Computed values

We ran HSE06 on tetragonal TiSrO3 in I4/mcm and found that its unit-cell parameter a is 5.504 angstrom and its lattice constant c is 7.796 angstrom. Measurements on it find a = 5.51, c = 7.798 Å (tetragonal, below 105 K).
When a neutral missing Sc atom in rhombohedral Co3IrSc2 in R-3m (24-atom supercell) is calculated with r2SCAN, the mean density of states in a window of roughly ±0.4 eV centred on EF is 0.804 states/eV per atom, the spin polarization around the Fermi energy is -47.11 %, the M_tot per cell is 17.06 Bohr magnetons and the max. atomic spin moment ms is 1.820 Bohr magnetons.